Q: What does PET-OMAD-S (machine-learned potential) give for the magnesium lead tin selenide MgPbSnSe3 (P3m1, no. 156)?
A: The Hill shear modulus is 25.23 GPa, the Hill-averaged Young's modulus is 65.29 GPa, the C11 is 80.34 GPa, the C12 is 31.20 GPa, the C13 is 43.28 GPa and the C33 is 80.36 GPa.

Q: What does LDA give for B2NP (Amm2, no. 38)?
A: The Hill shear modulus is 79.07 GPa, the Hill-averaged Young's modulus is 205.4 GPa, the Voigt-Reuss-Hill Poisson ratio ν_VRH is 0.299, the polycrystalline longitudinal sound velocity is 10.15 km s⁻¹, the polycrystalline transverse sound velocity is 5.434 km s⁻¹ and the Θ_D (elastic) is 829.8 K.